First-principles data

Q: What does r²SCAN+rVV10 with HSE06 band edges give for the zirconium(0001)/single-layer hafnium disulfide contact (remark: the sheet didn't stay whole; this method failed a lab check: a barrier's change between two contacts, against spectra)?
A: The Schottky barrier to the conduction band is 0.410 eV and the Schottky barrier to the valence band is 1.64 eV.

Task: estimate the HSE06 with spin–orbit coupling result for the Mg0.125Cd0.125Zn0.75O–Mg0.1875Cd0.125Zn0.6875O heterointerface, coherently strained to (10−10)-oriented ZnO (remark: this method failed a lab check: barrier for holes).
Answer: VBO (Mg0.125Cd0.125Zn0.75O − Mg0.1875Cd0.125Zn0.6875O) 0.0814 eV

Task: estimate the r²SCAN+rVV10 result for trigonal silica(10-10) covered by NiSi3P4(102).
Answer: minimum distance across the interface d_min 1.62 Å

Q: What does r²SCAN+rVV10 with HSE06 band edges give for a rubidium chloride (110)/rhombohedral barium titanate (11-20) heterostructure, lattice match 2?
A: The VBO (RbCl − BaTiO3) is -1.02 eV and the CBO (RbCl − BaTiO3) is 1.61 eV.